{"compound": "tetragonal Pt2NaP", "space_group": "P4/nmm", "method": "r²SCAN", "E_form [eV/atom]": -0.47}
{"compound": "La2(CO3)3", "space_group": "Amm2", "method": "GGA-PBE", "E_form [eV/atom]": -2.27, "experimental value": "La2(CO3)3 (phase not stated): formation enthalpy -750.9 kcal/mol, or -2.326 eV/atom (298 K)"}
{"compound": "CuBr", "space_group": "P63/mmc", "method": "r²SCAN+D4", "E_form [eV/atom]": -0.18, "experimental value": "CuBr (A): formation enthalpy -25 kcal/mol (298 K)"}
{"compound": "KLiSi2O5", "space_group": "P21", "method": "GGA-PBE", "E_form [eV/atom]": -2.58}
{"compound": "rhombohedral Co2O3H3Cl", "space_group": "R-3m", "method": "r²SCAN", "E_form [eV/atom]": -1.11}
{"compound": "orthorhombic PuNa2F6", "space_group": "Immm", "method": "r²SCAN", "E_form [eV/atom]": -3.55}
{"compound": "CdTiO3", "space_group": "P-31c", "method": "r²SCAN", "E_form [eV/atom]": -2.51, "experimental value": "CdTiO3 (α): formation enthalpy -294.42 kcal/mol (298 K)"}
{"compound": "ScF3", "space_group": "P-3m1", "method": "r²SCAN", "E_form [eV/atom]": -4.16, "experimental value": "ScF3 (Pm-3m): formation enthalpy -1629.2 kJ/mol (298 K)"}
{"compound": "orthorhombic Mn7Cs2As4Te2", "space_group": "Pmm2", "method": "r²SCAN+rVV10", "E_form [eV/atom]": -0.64}
{"compound": "monoclinic AgLuBr4", "space_group": "P2/c", "method": "r²SCAN+rVV10", "E_form [eV/atom]": -1.49}
{"compound": "hexagonal CdAuZr", "space_group": "P-62m", "method": "r²SCAN", "E_form [eV/atom]": -0.42}
{"compound": "rhombohedral Al7Ti6", "space_group": "R-3m", "method": "r²SCAN", "E_form [eV/atom]": -0.41}
{"compound": "orthorhombic ZrAsTe", "space_group": "Immm", "method": "r²SCAN+rVV10", "E_form [eV/atom]": -1.04}
{"compound": "L12 RhMn3", "method": "r²SCAN", "E_form [eV/atom]": -0.33}
{"compound": "monoclinic Fe3Ni3O8", "space_group": "Cm", "method": "r²SCAN+U", "E_form [eV/atom]": -1.35}
{"compound": "tetragonal Ga3PtMn4", "space_group": "P4/mmm", "method": "r²SCAN", "E_form [eV/atom]": -0.40}
{"compound": "triclinic Li2MgC2O6", "space_group": "P-1", "method": "PBE0", "E_form [eV/atom]": -2.03}
{"compound": "orthorhombic PtPoO4", "space_group": "Pbcn", "method": "r²SCAN+rVV10", "E_form [eV/atom]": -0.87}
{"compound": "BiTaS2", "space_group": "P-3m1", "method": "r²SCAN+rVV10", "E_form [eV/atom]": -0.87}
{"compound": "rhombohedral ThPrAsTe", "space_group": "R3m", "method": "r²SCAN+rVV10", "E_form [eV/atom]": -1.63}
{"compound": "orthorhombic GeO2", "space_group": "Cmmm", "method": "HSE", "E_form [eV/atom]": -1.48, "experimental value": "GeO2 (amorphous): formation enthalpy -128.3 kcal/mol, or -1.855 eV/atom (298 K, glass)"}
{"compound": "Ba2MnFeO5", "space_group": "Aem2", "method": "PBE+U", "E_form [eV/atom]": -2.35}
{"compound": "orthorhombic Gd2S3", "space_group": "Pnma", "method": "GGA-PBE", "E_form [eV/atom]": -2.10}
{"compound": "NbSe2Br2", "space_group": "C2/m", "method": "vdW-DF-cx", "E_form [eV/atom]": -0.78}